DFT results

formula & space group & system & method & remark & result \\
\hline
HfZrS2Te2 & Cm & -1% biaxial strain in the (100) plane & r²SCAN+D3(BJ) & - & first-shell S bond distance (max.) 2.557 Å; out-of-plane strain ε$_⊥$ for the (100) orientation 0.497 % \\
LiGaSeS & I212121 & +0.75% biaxial strain in the (001) plane & HSEsol & - & lowest zone-centre optic mode frequency (negative when imaginary) 89.41 cm^-1 \\
CsScTe2 & Ama2 & - & r²SCAN & doubtful & m$_h$* (harmonic average over directions) 1.640 m_0 \\
Ag$_2$ZrCl$_6$ & No. 148 & +1% biaxial strain in the (0001) plane & r²SCAN+D3(BJ) & - & cell volume per atom 24.6 Å³/atom \\
Sc$_6$O & No. 162 & -3% uniaxial strain along [0001] & r²SCAN-L & - & density of states within about 0.2 eV of the Fermi energy 1.428 states/eV per atom; energy relative to the unstrained structure 7.889 meV per atom; σ (uniaxial, tension positive) -3.844 GPa \\
W$_2$AlGaS$_8$ & No. 8 & +2.25% shear strain between [010] and [100] & PET-OMat-S (machine-learned potential) & - & lowest zone-centre optic mode frequency (negative when imaginary) 78.61 cm^-1 \\
Ti$_2$NbMo$_3$N$_6$ & No. 146 & - & r²SCAN+SOC & - & theoretical bandgap 0.00 eV \\
NiAs-type beryllium selenide & - & - & RPA@r²SCAN & - & ΔE relative to the ZB phase 559.6 meV per atom \\
NbW$_2$Pt$_3$ & No. 123 & - & vdW-DF3-opt2 & - & density of states within about 0.2 eV of the Fermi energy 0.734 states/eV per atom \\
YScB$_4$ & No. 191 & - & GGA-PBEsol & - & C33 362.6 GPa; C44 182.1 GPa; direction-averaged Drude plasma frequency 5.309 eV; ab-plane unscreened plasma frequency 5.468 eV; c-axis Drude plasma frequency 4.976 eV; ρ × λ (directional average) 10.60 10⁻¹⁶ Ω m² \\
MgHg$_2$WN$_4$ & No. 121 & - & r²SCAN & - & m$_h$* (harmonic average over directions) 3.075 m_0 \\
Ag$_2$CuGeTe$_4$ & No. 121 & - & BEEF-vdW & - & E$_f$ -0.06 eV per atom \\